Simulation summary

| Crystal | Symmetry | Case | Method | Remark | Result |
|---|---|---|---|---|---|
| perovskite SrHfO$_3$ with 1 Y_Hf and 1 Ta_Hf substitutions in 8 formula units | - | zero-stress geometry in P$\bar{1}$, lowest-energy atomic arrangement found, axes chosen so that a$_{pc}$ ≤ b$_{pc}$ ≤ c$_{pc}$ | DFT (LDA) | the same calculation in r2SCAN+rVV10 missed its lab check | a-axis soft-mode frequency 128 cm⁻¹; soft TO mode frequency for E ∥ b 191 cm⁻¹; polar soft-mode frequency ω$_{SM}$ along c 210 cm⁻¹; proportion of the ionic dielectric response along a arising from the soft phonon 0.17; soft-mode fraction of the ionic dielectric constant along b 0.14; soft-mode share of the c-axis lattice permittivity 0.19 |
| reaction AlH(Me-amd)* → Al(Me-amd)* + H* on Al/Ir-terminated IrAl(110) | - | Me-amd: N,N'-dimethylacetamidinate | rev-vdW-DF2 | - | d(Al–H) at the transition state for the bond being cleaved 3.00 Å; ν‡ (magnitude of the imaginary frequency, fixed slab) 331 cm⁻¹; total net Bader charge of the adsorbed species in the TS geometry 1.15 e; ZPE correction to E$_a$,fwd -0.07 eV |
| wurtzite GaN with Zn on 8.33% of the cation sites and Si on 8.33% of the cation sites | - | stress-free, one quasi-random Ga40Zn4Si4N48 cell, lowest unconstrained path found for polarization reversal in 48 formula units | r2SCAN+rVV10 | - | average volume per cation in the transition-state structure 22.89 Å3; c/a at the transition state 1.653; calculated band gap (at the transition state) 2.0 eV |
| α-cristobalite SiO$_2$(101) with 4.9 single Si-OH groups per nm² | - | reaction O-SiPh(OMe)2* + H2O → O-SiPh(OH)(OMe)* + MeOH (co-reactant's ligand exchange; following O-H* + SiPh(OMe)3 → O-SiPh(OMe)2* + MeOH; the grafted Si is bonded to one O of the surface), 1.63 nm² simulation cell | transition-state theory on RPBE//r2SCAN+rVV10 | r2SCAN+rVV10 missed its lab check on barriers; a higher saddle may lie on the way | decadic logarithm of the rate per available site in 1/s, from the gas phase over the barrier, at 1 Torr and 100 °C -14.8; decadic logarithm of the rate per available site in 1/s, from the gas phase over the barrier, at 1 Torr and 200 °C -11.6; decadic logarithm of the rate per available site in 1/s, from the gas phase over the barrier, at 1 Torr and 300 °C -9.5; decadic logarithm of the rate per available site in 1/s, from the gas phase over the barrier, at 1 Torr and 400 °C -8.1; log10 of the rate coefficient in s⁻¹ for crossing the barrier out of the adsorbed state at 100 °C -6.4; log10 of the rate coefficient in s⁻¹ for crossing the barrier out of the adsorbed state at 200 °C -2.8 |
| Ru(0001), with a quarter layer of O in hcp hollows (2×2) | - | C atom (in CF; bonded to F, and to 3 Ru of the surface) of reacted CF2 (split into CF (on Ru) and F (on Ru)), coverage 0.99 per nm² | PBEsol ΔSCF on r2SCAN+rVV10 geometries | not checked against measurements; other products may be lower | shift in C 1s core ionisation energy (binding energy plus adsorbate-free surface work function) relative to carbon attached to 2 F in CF$_2$ gas -7.59 eV |
| (2×1)-reconstructed Si(100) surface with each dimer capped by one NH$_2$ and one H and all NH$_2$ on the same side of the row | - | band of the rock of CH3 bonded to Si (the 2nd highest in wavenumber of 3 such; 2 modes per cell) at the reacting site after the step N-H* + SiMe3(NMe2) → N-SiMe3* + HNMe2, slab model with a cell area of 1.2 nm² | rev-vdW-DF2 | the product may have lower forms | harmonic band position averaged over modes with intensities as weights 743 cm⁻¹ |
| Au on Pt's site beside a vacancy of Se in free-standing monolayer 1T-PtSe2 | - | - | hybrid DFT (HSE06) | depends on the cell's size; a hybrid suits the metal reservoir poorly; not checked against measurements | formation energy when neutral (from fcc Au, fcc Pt and solid Se) 3.43 eV |
| the gas-phase dissociative ionization e⁻ + NiHI → NiI⁺ + H + 2 e⁻ | - | - | PBE0-D3(BJ)//ωB97X-D3(BJ) | not checked against measurements; a ground state's spin is unsure | thermochemical threshold at 0 K 10.60 eV |
| amorphous In-Ga oxide (In:Ga = 2:1) | - | O atom (neighbours In at 2.12 Å (which has 6 O), In at 2.16 Å (5 O), In at 2.20 Å (7 O), In at 2.27 Å (6 O)), defect-free, quenched sample 2 | HSE06 ΔSCF on r2SCAN geometries | not checked against measurements; a learned potential made the glass | O 1s core-level binding energy shift relative to the O average in the defect-free film -0.69 eV |
| the gas-phase dissociative electron attachment e⁻ + HfF4(SMe2) → HfF4⁻ + Me2S | - | - | ωB97M-V//ωB97X-D3(BJ) | not checked against measurements | thermochemical threshold at 0 K 0.39 eV |
| amorphous In-Ga-Zn oxide (In:Ga:Zn = 2:3:1) | - | O atom (bonded to 2 Ga and 1 Zn at 1.78 to 2.00 Å), defect-free, quenched sample 1 | DFT (r2SCAN) | such values missed their lab check; a learned potential made the glass | ¹⁷O quadrupole coupling C_Q (eQV_zz/h) -3.81 MHz; EFG asymmetry parameter η 0.75 |
| gaseous ZnS | - | name: zinc monosulfide | B2GP-PLYP-D3(BJ)//ωB97X-D3(BJ) | - | adiabatic electron affinity 2.28 eV |
| near-interface regular Zn–O bond, a-HfO$_2$ on a-InGaZn$_4$O$_7$ | - | 0.2 Å into the amorphous HfO2 from interface 1, total charge 0, reaction: among the atoms of Zn-O + HF, a step that breaks Zn-O, Zn-O, Hf-O, Hf-F, Hf-O, Hf-O, Hf-F, Hf-O and O-H and forms Ga-O, Hf-O, Hf-O, Hf-O, Hf-F, Hf-F and O-H | HISS + transition-state theory with a kT/h prefactor | one path at one site in one model; a more direct path may be much lower; not checked against measurements | log10 of the zero-point-energy-corrected forward reaction frequency in Hz (s⁻¹) at 125 °C -7.6; log10 of the zero-point-energy-corrected forward reaction frequency in Hz (s⁻¹) at 400 °C 1.0; log10 of the ZPE-corrected reverse rate constant in s⁻¹ at 125 °C -4.2; log10 of the ZPE-corrected reverse rate constant in s⁻¹ at 400 °C 3.0 |
| vapor-phase Mo(OAc)$_3$ splitting into neutral Mo(OAc)$_2$ and OAc fragments | - | - | PBE0-D3(BJ)//ωB97X-D3(BJ) | not checked against measurements | BDE(0 K) 3.96 eV |
| Cl–Ru pair (neutral atoms, isolated) | - | zero of energy at infinitely separated atoms, lowest electronic state obtained | scalar-relativistic ωB97M-V | not checked against measurements | interaction energy at a separation of 2 Å -3.302 eV |
| H scission step AlH$_3$(N(CH$_3$)$_3$)* → AlH$_2$(N(CH$_3$)$_3$)* + H* on the Al termination of RuAl(100) | - | - | harmonic transition-state theory on RPBE//rev-vdW-DF2 | - | log₁₀ of the forward rate constant k$_f$ (s⁻¹) at 200 °C 5.0; log₁₀ of the forward rate constant k$_f$ (s⁻¹) at 300 °C 6.5; log₁₀ of the forward rate constant k$_f$ (s⁻¹) at 400 °C 7.5; log10(k$_{rev}$/s⁻¹) at 300 °C, per site at unit coverages 10.9; log₁₀ of the surface reaction probability per collision from the gas phase at 300 °C -1.2 |
| iPrOH adsorbed on Ge(100)-(2×1), with one H on each dimer atom | - | not dissociated, surface concentration 0.78E14 cm-2 | rev-vdW-DF2//r2SCAN+rVV10 | not checked against measurements | E$_{ads}$ (negative for stable adsorption) -0.32 eV |
| amorphous indium gallium zinc oxide with an atomic ratio of In:Ga:Zn = 2:1:1 | - | In atom (bonded to 5 O at 2.08 to 2.18 Å), defect-free quenched configuration #3 | r2SCAN with semicore states | such values missed their lab check, which had only other elements; a learned potential made the glass | ¹¹⁵In nuclear quadrupole coupling constant (C_Q) -170 MHz |
| interstitial H near the interface of amorphous SiO2 on amorphous InGaZnO4 | - | 4.1 Å into the amorphous SiO2 from interface 2, bonded to 1 O at charge +1, bonded to 1 Si at charge -1 | DFT (r2SCAN) | one site in one model; one charge is only metastable; not converged with the cell's size; the same calculation in HSE06 missed its lab check | E(+1/-1) − E$_V$, with E$_V$ of amorphous InGaZnO$_4$ 2.62 eV |
| zinc-blende gallium arsenide | - | substitutional antimony impurity at the gallium site ($\mathrm{Sb_{Ga}}$), q = +2, n$_{def}$ = 1 × 10²⁰ cm⁻³, no scattering by free carriers | HSE06 (partly with r2SCAN force constants) + T-matrix and Boltzmann transport | the same calculation in r2SCAN missed its lab check on dopants that give free carriers; the defect's scattering is probably a little low; the change in the bonds probably reaches beyond the atoms calculated; from a small supercell, whose images affect the defect strongly | lattice thermal conductivity (T = 300 K, boundary mean free path Λ$_b$ = 20 nm) 6.26 W m⁻¹ K⁻¹; lattice thermal conductivity (T = 300 K, boundary mean free path Λ$_b$ = 100 nm) 13.5 W m⁻¹ K⁻¹; lattice thermal conductivity (T = 300 K, boundary mean free path Λ$_b$ = 1000 nm) 25.1 W m⁻¹ K⁻¹ |
| gas-phase dissociation GeCl4(NMe3)⁻ (in loosely held pieces) → GeCl3(NMe3) + Cl⁻ | - | - | ωB97M-V//ωB97X-D3(BJ) | not checked against measurements | dissociation energy at 0 K 1.69 eV |
| gas-phase dissociative electron attachment e⁻ + GaEt3 → GaEt2 + C2H5⁻ | - | - | B2GP-PLYP-D3(BJ)//ωB97X-D3(BJ) | not checked against measurements | thermochemical threshold at 0 K 3.30 eV |
| bare (001) surface of the monoclinic polymorph of HfO$_2$ | - | ordered monolayer of the sulfonic acid C18H38O3S (R-SO3H → RSO3* + H*, R = octadecyl, H* on a surface anion) | rev-vdW-DF2 | this kind of calculation missed its lab check; at one density or more, includes a rearrangement of the surface | packing density with the lower energy per molecule (2.53 vs. 3.79) 2.53 molecules/nm² |
| B3 aluminum antimonide | - | substitutional phosphorus impurity at the antimony site ($\mathrm{P_{Sb}}$), 1 × 10²⁰ neutral defects per cubic centimeter | HSE06 (partly with r2SCAN force constants) + T-matrix and Boltzmann transport | the same calculation in r2SCAN missed its lab check | mode-averaged phonon-defect scattering rate at 0.5 THz with only the interatomic force constants (IFCs) perturbed 0.0047 ns⁻¹; mode-averaged phonon-defect scattering rate at 1 THz with only the interatomic force constants (IFCs) perturbed 0.11 ns⁻¹; mode-averaged phonon-defect scattering rate at 1.5 THz with only the interatomic force constants (IFCs) perturbed 1.3 ns⁻¹; mode-averaged phonon-defect scattering rate at 2 THz with only the interatomic force constants (IFCs) perturbed 9.9 ns⁻¹; mode-averaged phonon-defect scattering rate at 3 THz with only the interatomic force constants (IFCs) perturbed 34 ns⁻¹ |
| O$_3$(ads) → O$_2$(ads) + O(ads) on Rh(111) at an O precoverage of 6.0 nm⁻² | - | periodic surface cell of 1.01 square nanometres | harmonic transition-state theory on rev-vdW-DF2 | this method missed its lab check on clean surfaces' barriers | log10(k$_{rev}$/s⁻¹) at 300 °C, per site at unit coverages -4.6; log₁₀ of the reaction probability per gas-surface collision at 300 °C, without blocking by the layer 0.0 |
| RhSi | Pnma | interstitial H, most stable site, H next to 3 Rh and 3 Si | DFT (r2SCAN) | rough, from a coarse k-mesh | Ω$_{rel}$ 2.8 Å3 |
| reaction TaO$_2$I(g) + e⁻ → TaOI⁺(g) + O⁻(g) + e⁻ | - | - | PBE0-D3(BJ)//ωB97X-D3(BJ) | not checked against measurements | thermochemical threshold at 0 K 13.15 eV |
| TiB$_2$ (titanium diboride) | #191 | molybdenum diffusing by the vacancy mechanism, occupying the Ti lattice site, associated with a missing Ti atom | RPBE on r2SCAN geometries | not checked against measurements; activation energies built on it missed their lab check | barrier to migration parallel to the (001) plane 7.01 eV; upper limit on the migration energy for diffusion in all three dimensions 9.20 eV; highest saddle-point energy for solute jumps, relative to the most stable solute–vacancy pair 7.01 eV |
| clean Cu(111) surface | - | reaction HfCp(NMe2)3 → Hf(C5H5)(NMe2)2* + NMe2* (HfCp(NMe2)3 = (cyclopentadienyl)tris(dimethylamido)hafnium) at a full inhibitor layer of CF3COOH (bound by CF3COOH → C2O2F3* + ½ H2; 6.1 per nm²), less one molecule per cell,, 1.48 nm² periodic slab model | r2SCAN+rVV10 | not checked against measurements; a surface atom is drawn up, over an unknown barrier; from a constrained structure, not a true saddle; the inhibitors move aside, over an unknown barrier | transition-state energy referenced to the reactants at infinite separation 0.58 eV; E$_{TS}$(inhibited) − E$_{TS}$(uninhibited), each at its best site 1.36 eV |
| hexafluoroacetylacetone (enol) adsorbed on bare Si0.5Ge0.5(100), with buckled dimers (p(2×2)) | - | not dissociated, surface concentration 0.82E14 cm-2 | ωB97M-V//r2SCAN+rVV10 | the same calculation in r2SCAN+rVV10 missed its lab check; one random arrangement of the alloy | E$_{ads}$ (negative for stable adsorption) -3.00 eV |
| hydrogenated amorphous silicon nitride (SiN:H) with 20% H (modelled as Si44N62H26) | - | reaction Si-N + H2S → Si-SH + H-N of one molecule with one Si-N bond, at one 1.79 Å bond picked for a low transition state, with the attacked Si bonded to 1 H and 3 N, and the leaving N to 1 H and 2 Si at angles of 119° and 126° to the bond, with the molecule beside it, before it reacts | r2SCAN+rVV10 | the glass is a bond-switching model | Si–N distance (attacked atom to leaving atom) 1.81 Å; Si(attacked)–S(molecule) distance 3.07 Å; S–H distance (S from the molecule, H the transferred atom) 1.35 Å; distance between the leaving N and the transferred H 3.09 Å |
| rock-salt phase of Al$_{0.75}$Sc$_{0.25}$N containing 18.8 at.% Ca (cation basis) with a compensating N-site vacancy fraction of 6.25% | - | fully relaxed Al$_{27}$Sc$_{12}$Ca$_9$N$_{45}$ supercell, one special quasi-random structure | r2SCAN+rVV10 | this method missed its lab check | energy referenced to the wurtzite polymorph 33.7 meV per formula unit |